NiPtF6 (R-3, no. 148)
functional: r²SCAN+U shifted to the HSE06 gap
refractive index at long wavelengths: 1.75
electronic permittivity: 3.07
refractive index at 589 nm: 1.79
birefringence at long wavelengths: 0.022
birefringence at 589 nm: 0.026
Abbe number: 31